| Compound | System | Method | Remark | net N GPC at 200 °C [atoms/nm²] | net Ta GPC at 200 °C [atoms/nm²] |
|---|---|---|---|---|---|
| thermal ALD of TaN on N-terminated ε-TaN(10-11) from Ta(CH3)3Cl2, then N2H4 | doses: 10 Pa for 2 s then 100 Pa for 10 s, with 5 s purges | a mean-field microkinetic model on r²SCAN+rVV10//rev-vdW-DF2 (worse than guessing on published processes) | this model missed its lab check; the model lacks some of a nitride's states, so a lack of growth may be false; growth from the precursor alone may be false; the model has no sink for the precursor's carbon, so any that stays limits growth; no growth of TaN, with solid C favoured; that may be false, as this functional puts deposition too far uphill; not yet steady | 0.019 | 0.0060 |